DFT results

DFT (r2SCAN) gives a Ga atom (bonded to 4 O; 3.87 Å from the defect) at interstitial H (charge -1; as a hydroxyl; nearest metals Zn at 2.3 Å, Ga at 2.3 Å, In at 2.5 Å, Ga at 2.8 Å and In at 2.8 Å) in a-InGaZnO$_{4}$ (cooling rate 3 K/ps) (remark: not checked against measurements; a learned potential made the glass; it may ionize in a larger cell; metals trap two of the electrons, and in HSE06 such forms are almost never as stable as charge +1; without the cell's charged background, about 0.2 eV higher per unit of positive charge; with the core hole its sign may differ) an initial-state ΔBE(Ga 1s) vs. the Ga mean in the defect-free film of 0.15 eV and a Ga 1s binding energy shift without final-state effects, relative to the same atom in the absence of the defect of -0.01 eV.